Calculated properties

When SnHg3S4 (space group I-42m) is calculated with r²SCAN+SOC, the calculated lowest direct bandgap is 1.365 eV.

When Pb on the Pt site (PbPt) (next to 2 Cu and 10 Pt) in CuPt7 (space group #225) (1.79% Pb-doped) is calculated with r2SCAN, the D(E) averaged from about 0.4 eV below to about 0.4 eV above EF is 1.067 states/eV per atom.

We ran PBEsol on a (001)-oriented EuIrSn2 surface (space group #63) (slab thickness = 11.2 Å) and found that its work function Φ is 4.00 eV.

We ran HSE12s on the (0001) surface of Ag4In (space group R-3m) (11.7 Å film) (remark: doubtful: it includes the strain energy of another functional's geometry) and found that its surface formation energy is 0.81 J m⁻².

We ran r2SCAN on a neutral Pt-on-Pu antisite (PtPu) in C15 Pt2Pu (24 atoms/cell) and found that its D(E) averaged from about 0.4 eV below to about 0.4 eV above EF is 1.254 states/eV per atom, its spin polarization around the Fermi energy is 62.20 %, its total magnetization of the cell is 36.51 Bohr magnetons and its largest on-site spin moment is 5.226 Bohr magnetons.

We ran PBEsol on La substituting for Zr in reidite (ZrSiO4) (space group I41/a) (1 in 4) and found that its substitution energy is 3.04 eV.

When Co2GePt2Si (space group #99) is calculated with SevenNet-l3i5 (machine-learned potential), the incompressibility is 204 GPa.

We ran rev-vdW-DF2 on a 2D sheet of PtSe4Zr (space group #12) (1L) and found that its ionization energy is 5.42 eV.